When the sodium–vacancy complex (Na_Ca–Vac_F) in cubic calcium difluoride (energetically preferred configuration in each charge state) is calculated with r2SCAN meta-GGA (remark: the supercell may bias an open shell's anisotropy; not checked against measurements), the (dE_f/dε_∥)_min over orientations, (001) biaxial strain, tension positive, q = +1, EF = E_VBM is -55 meV/%, the biaxial strain coefficient of the defect formation energy ((001) plane, tensile positive), highest value over all orientations, charge state +1, Fermi energy at the valence-band edge is 20 meV/%, the lowest slope of formation energy vs. tensile strain among defect orientations, uniaxial stress along [110], charge +1, Fermi level at the valence band maximum is -19 meV/% and the upper limit over orientations of the formation energy vs. tensile strain slope, uniaxial stress along [110], charge +1, Fermi energy at the valence band edge is 13 meV/%. When Sn on Si's site next to interstitial O in α-quartz SiO2 (space group P3221) (in its lowest form at each charge) is calculated with HSE06 hybrid DFT (remark: the supercell may bias an open shell's anisotropy; not checked against measurements), the sensitivity of the defect formation energy to biaxial tensile strain in the (001) plane, charge state +1, electron chemical potential at the VBM is -84 meV/%, the lowest slope of formation energy vs. tensile strain among defect orientations, uniaxial stress along [100], charge +1, Fermi level at the valence band maximum is -83 meV/% and the upper limit over orientations of the formation energy vs. tensile strain slope, uniaxial stress along [100], charge +1, Fermi energy at the valence band edge is 35 meV/%.